α-cristobalite SiO₂(101) slab terminated with NH₂ at 4.9 groups/nm², reaction Mo(CO)6 → MoC6O6(NH2)* (in which the surface's Si-N bond parts, with what it took from the surface in brackets), cell footprint 1.63 nm², gas pressure set to 10 Pa | transition-state theory on ωB97M-V//r2SCAN+rVV10 (remark: r2SCAN+rVV10 missed its lab check on sticking probabilities; the slab has a lower form; the surface is metastable, as it has a lower form; with estimated vibrations) | log10 of the rate constant of the reaction from the adsorbed state in s⁻¹ (250 °C) -4.2
bare TiN(100), reaction [C4H9S]* + AlHMe2 → Me* + [C4H9S]AlHMe (AlHMe2 = hydridodimethylaluminium) at a full inhibitor layer of butanethiol (bound by BuSH → C4H9S* + ½ H2; 5.6 per nm²), less one molecule per cell,, 1.78 nm² cell, gas at 10 Pa | transition-state theory on optB88-vdW//r2SCAN+rVV10 (remark: not checked against measurements; from a constrained structure, not a true saddle; other bonds change too; the products lie above the transition state; the reference layer relaxed to a lower form; the top may be a constrained point on the way into the layer; with estimated vibrations) | log10 of the rate constant of the reaction from the adsorbed state in s⁻¹ (250 °C) 0.2
amorphous HfO₂ surface bearing 6.7 OH groups per nm², reaction [C4H9S]* + HfCpCl3 → Cl* + [C4H9S]Hf(C5H5)Cl2 (HfCpCl3 = trichloro(cyclopentadienyl)hafnium) at a full inhibitor layer of butanethiol (bound by BuSH + OH* → C4H9S* + H2O; 3.3 per nm²), less one molecule per cell,, cell footprint 1.19 nm², gas pressure set to 10 Pa | transition-state theory on optB88-vdW//r2SCAN+rVV10 (remark: not checked against measurements; an unconfirmed saddle; one patch of a glass that a learned potential made; with estimated vibrations) | log10 of the rate constant of the reaction from the adsorbed state in s⁻¹ (250 °C) -1.3
bare Ru(0001) slab, reaction [C6H5O]* + Hf(NMe2)4 → NMe2* + [C6H5O]Hf(NMe2)3* (Hf(NMe2)4 = tetrakis(dimethylamido)hafnium) at a full inhibitor layer of phenol (bound by phenol → C6H5O* + ½ H2; 2.5 per nm²), less one molecule per cell,, cell footprint 1.57 nm², gas pressure set to 10 Pa | transition-state theory on optB88-vdW//r2SCAN+rVV10 (remark: not checked against measurements; an unconfirmed saddle; with estimated vibrations) | log10 of the rate constant of the reaction from the adsorbed state in s⁻¹ (250 °C) 0.2
bare W(110), reaction AlEt3 → AlEt2* + Et* (AlEt3 = triethylaluminium) at a full inhibitor layer of aniline (bound by aniline → C6H6N* + ½ H2; 2.7 per nm²), 1.48 nm² cell, gas at 10 Pa | transition-state theory on optB88-vdW//r2SCAN+rVV10 (remark: not checked against measurements; an unconfirmed saddle; with estimated vibrations) | log10 of the rate constant of the reaction from the adsorbed state in s⁻¹ (250 °C) -11.8
bare Cu(111) slab, reaction HfCp2Me2 → Hf(C5H5)2Me* + Me* (HfCp2Me2 = bis(cyclopentadienyl)dimethylhafnium) at a full inhibitor layer of acetic acid (bound by AcOH → C2H3O2* + ½ H2; 6.7 per nm²), less one molecule per cell,, cell footprint 1.48 nm², gas pressure set to 10 Pa | transition-state theory on rev-vdW-DF2//r2SCAN+rVV10 (remark: not checked against measurements; an unconfirmed saddle; the inhibitors move aside, over an unknown barrier; with estimated vibrations) | log10 of the rate constant of the reaction from the adsorbed state in s⁻¹ (250 °C) -3.6